Calculated properties

| Formula | Symmetry | Case | Theory | Remark | Result |
|---|---|---|---|---|---|
| diamond cubic Si | Fd-3m | S on Si's site next to Se on Si's site, charge +1, spin 1/2, about C3v symmetry, nucleus: Si with 4 Si at 2.35 to 2.36 Å, 4.62 Å from the atom with the most spin, mean of 3 alike | PBEsol on HSE06 geometries | probably depends on the cell's size; sensitive to the k-mesh; the isotropic part lacks core polarization | isotropic hyperfine interaction with the ²⁹Si nucleus -13.1 MHz; ²⁹Si anisotropic HFCC A_aniso (A∥ = A_iso + 2A_aniso) -0.28 MHz |
| 4H-SiC | P63mc | vacancy of C next to interstitial H, on the quasi-cubic site of C, net spin 1 μB at charge 0 and 0 μB at charge -1 | DD-r2SCAN + one-dimensional multiphonon theory with HSE06 coupling | such values missed their lab check badly, and real capture can be far faster | direct MPE electron capture cross section at 300 K (initial charge 0) 8.4e-16 cm² |
| InGaZnO4 in the amorphous state | - | In atom (bonded to 5 O; 3.04 Å from the defect) at an O vacancy with one H 2.3 Å away (charge +1; as H on metal; the missing O was bonded to 1 In, 1 Ga and 2 Zn; the metals nearest to the vacant site are Ga at 2.0 Å, Zn at 2.2 Å, Zn at 2.4 Å, In at 3.0 Å and Ga at 3.1 Å) | HSE06 on r2SCAN geometries | such values missed their lab check, which had only other elements; a learned potential made the glass | ¹¹⁵In C_Q -194 MHz |
| α-cristobalite SiO2(101) slab bearing 4.9 single silanols (≡Si-OH) per square nanometer of surface | - | band of the O-H stretch of OH bonded to Hf and Si (one mode per cell) at the reacting site after the step O-Hf(OMe)3* + H2O → O-Hf(OH)(OMe)2* + MeOH (earlier: Hf(OMe)4 monomer binds at O-H and loses OMe as MeOH), 1.6 nm² surface cell | r2SCAN+rVV10 | not checked against measurements; the product may have lower forms | IR intensity per cell with the field normal to the surface 11 km/mol |
| reaction Al(C2H5)3* → Al(C2H5)2* + C2H5* on Al-terminated θ-CuAl2(001) precovered with 2.2 Me-amd per nm² | - | 1.83 nm² cell, Me-amd: N,N'-dimethylacetamidinate | harmonic transition-state theory on r2SCAN+rVV10//rev-vdW-DF2 | the same calculation in rev-vdW-DF2 missed its lab check on clean surfaces' barriers; the layer has a lower arrangement that the search missed; the barrier may be too high, as the path starts above the reactants' lowest state; the saddle has no imaginary mode on a rigid slab; the layer rearranges into a higher form than its reference, and a lower one may exist; may be too fast, as any rise to the separated fragments isn't counted | log10 of the probability of reaction per impinging gas molecule at 300 °C, provided the layer does not block it -0.2 |
| AlGa3P4 | P-43m, No. 215 | strontium incorporated on the aluminum sublattice, alloy with ordered site occupancies | DD-RSH-CAM | this method missed its lab check | maximum stable charge state 1 e; minimum stable charge q_min -1 e |
| gaseous GaClI2 | - | name: chlorodiiodogallium | binary-encounter-Bethe (BEB) theory on G0W0 levels//ωB97X-D3(BJ) | not checked against measurements | peak position of the electron-impact ionization cross section 60 eV |
| CNTi2 | I4_1/amd, No. 141 | vacancy-assisted iridium migration, atomically ordered alloy, impurity substituting for titanium and paired with a vacant titanium site | optB86b-vdW on r2SCAN geometries | not checked against measurements | impurity–vacancy binding energy (positive if attractive) 0.37 eV |
| In-Ga-Zn oxide (amorphous, 4:1:1 metal atomic ratio) | - | Ga atom (bonded to 4 O at 1.83 to 1.94 Å), undefected host, quenched structure no. 6 | LAK on r2SCAN geometries | such values missed their lab check; a learned potential made the glass; the sign means little, as η is near 1 | C_Q(⁷¹Ga) 16.9 MHz |
| Al | Fm-3m, No. 225 | iodine interstitial, kick-out geometry (lowest energy), I in the Al site with the ejected Al nearby, 13 Al neighbours of I, host Al moved off lattice positions | r2SCAN | - | q_Bader(I) -1.06 e; I Bader volume 27.6 Å³ |
| (2×1)-reconstructed Si0.25Ge0.75(001) surface terminated with hydrogen except at the reaction site | - | band of the symmetric B-H stretch of BH2 bonded to two Si (one mode per cell) at the reacting site after the step B2H6(g) → BH3* + BH3(g) (at the two atoms of one dimer (bare Si and bare Si)), 2.5 nm² surface cell | PBEsol | the product may have lower forms | ω_harm 2453 cm^-1 |
| polar orthorhombic (Pca21) ZrO2 with Al on 6.25% of the cation sites and compensating vacancies on 1.56% of the O sites, with the dopants filling adjacent cation planes in turn, normal to the polar phase's b axis | - | stress-free, Zr30Al2O63 cell, uniform polarization reversal with oxygen crossing the cation planes, through Pbcm | r2SCAN | the same calculation in r2SCAN+rVV10 missed its lab check; real films switch at far lower fields | intrinsic coercive field from the maximum slope of the switching path, forward 14.5 MV/cm; E_c (intrinsic, max. path slope, backward) 17.9 MV/cm |
| gaseous Mo(CO)4(py) | - | name: tetracarbonyl(pyridine)molybdenum | G0W0@ωB97X-D3(BJ)//ωB97X-D3(BJ) | not checked against measurements | binding energy of occupied level 19 counted down from the HOMO, degenerate levels counted once 18.1 eV; binding energy of occupied level 20 counted down from the HOMO, degenerate levels counted once 18.4 eV; binding energy of occupied level 21 counted down from the HOMO, degenerate levels counted once 18.8 eV; binding energy of occupied level 22 counted down from the HOMO, degenerate levels counted once 21.6 eV; binding energy of occupied level 23 counted down from the HOMO, degenerate levels counted once 25.3 eV; binding energy of occupied level 24 counted down from the HOMO, degenerate levels counted once 26.3 eV |
| an O vacancy with added H near the interface of amorphous HfO2 on amorphous SiO2 | - | 2.0 Å into the amorphous HfO2 from interface 1 | HSE06 | one site in one model; a metastable level; the glass itself may hold the carrier; includes a wider rearrangement of the stack; this method missed its lab check | trap energy E_T − E_V for the -1/-2 transition, with respect to the a-HfO2 valence band 5.01 eV; trap energy E_T − E_V for the -2/-3 transition, with respect to the a-HfO2 valence band 4.85 eV |
| (0001)-oriented wurtzite AlN between shorted (111)-oriented platinum electrodes | - | 8 cation planes thick, fcc Pt strained to fit the film, abrupt single-domain model, with 1/3 N removed for each outermost cation at its top interface, at the bottom electrode | r2SCAN+rVV10 | this method missed its lab check; an electrode reconstructed; includes any change in the interface's bonding | n-type Schottky barrier for P away from the electrode relative to P toward it 0.00 eV; effective charge-screening length l_eff 0.000 Å |
| stibnite S3Sb2 | Pnma, No. 62 | molybdenum interstitial, atoms exchanged with reservoirs of the pure elements | rev-vdW-DF2 with HSE06 band edges | a lower state may be missing; not checked against measurements | defect formation energy at mid-gap 1.09 eV; defect charge state q (E_F at midgap) 3 e |